Computed values

crystal, symmetry, functional, ΔE_f [eV per atom]
EuBe3O4, P-62c, r2SCAN, -3.0